Calculated properties

B on Si's site next to interstitial O in 4H-SiC [P63mc] (4H polytype, charge -1, Cs symmetry) was studied in HSE06 at r²SCAN's lattice, where its bond length B-O (at the defect) equals 1.426 Å and its bond length O-C (at the defect) equals 1.403 Å.